First-principles data

CsRbSiOSeS in C2/m, No. 12 | r²SCAN+rVV10 | distance between the nearest silicon and oxygen atoms 1.70 angstrom | distance between the nearest silicon and sulfur atoms 2.07 angstrom | distance between the nearest silicon and selenium atoms 2.22 angstrom | distance between the nearest rubidium and sulfur atoms 3.27 angstrom | distance between the nearest cesium and oxygen atoms 3.29 angstrom
Ti₄Al₂CN in P3̄m1, No. 164 | r²SCAN | distance between the nearest titanium and carbon atoms 2.09 angstrom | distance between the nearest titanium and nitrogen atoms 2.09 angstrom | distance between the nearest titanium and aluminum atoms 2.84 angstrom
W2NiRu in P4/mmm | r²SCAN | distance between the nearest nickel and ruthenium atoms 2.70 angstrom | first-neighbor distance r(W–W) 2.70 angstrom
CrV₆Sb₃O₂₄ in R3, No. 146 | r²SCAN+U | distance between the nearest vanadium and oxygen atoms 1.64 angstrom | distance between the nearest chromium and oxygen atoms 1.95 angstrom | distance between the nearest antimony and oxygen atoms 1.95 angstrom
Y₃Ni₃Ga₈ in Cm, No. 8 | r²SCAN | distance between the nearest nickel and gallium atoms 2.31 angstrom | first-neighbor distance r(Ga–Ga) 2.58 angstrom | distance between the nearest yttrium and gallium atoms 2.98 angstrom | distance between the nearest yttrium and nickel atoms 3.00 angstrom
BaRu4P12 in Im-3 | r²SCAN | first-neighbor distance r(P–P) 2.26 angstrom | distance between the nearest ruthenium and phosphorus atoms 2.38 angstrom | distance between the nearest barium and phosphorus atoms 3.16 angstrom
Y₈Se in P6̄2m, No. 189 | r²SCAN | distance between the nearest yttrium and selenium atoms 3.00 angstrom | first-neighbor distance r(Y–Y) 3.40 angstrom
BaPd₂Sb₂ in P4/nmm, No. 129 | r²SCAN | distance between the nearest palladium and antimony atoms 2.73 angstrom | distance between the nearest barium and palladium atoms 3.55 angstrom
CsAtF in I4/mmm, No. 139 | r²SCAN+rVV10 | distance between the nearest astatine and fluorine atoms 2.66 angstrom | distance between the nearest cesium and fluorine atoms 2.89 angstrom
BaAgIrF₆ in P312, No. 149 | r²SCAN | distance between the nearest iridium and fluorine atoms 2.02 angstrom | distance between the nearest silver and fluorine atoms 2.43 angstrom | distance between the nearest barium and fluorine atoms 2.61 angstrom
NiIrSi in F-43m | r²SCAN | distance between the nearest iridium and silicon atoms 2.36 angstrom | distance between the nearest nickel and silicon atoms 2.36 angstrom
FeCoRh in I4mm, No. 107 | r²SCAN | distance between the nearest iron and cobalt atoms 2.45 angstrom | distance between the nearest iron and rhodium atoms 2.56 angstrom
NaSnSb in P6₃mc, No. 186 | r²SCAN+rVV10 | distance between the nearest tin and antimony atoms 2.88 angstrom | distance between the nearest sodium and antimony atoms 3.27 angstrom
CoRu₅Al₆ in Immm, No. 71 | r²SCAN | distance between the nearest ruthenium and aluminum atoms 2.53 angstrom | distance between the nearest cobalt and aluminum atoms 2.56 angstrom
SrCo₂Si in R3̄m, No. 166 | r²SCAN | distance between the nearest cobalt and silicon atoms 2.36 angstrom | distance between the nearest strontium and cobalt atoms 2.90 angstrom
LiScIn₂Cl₆ in Fm3̄m, No. 225 | r²SCAN+rVV10 | distance between the nearest scandium and chlorine atoms 2.47 angstrom | distance between the nearest lithium and chlorine atoms 2.50 angstrom | distance between the nearest indium and chlorine atoms 3.51 angstrom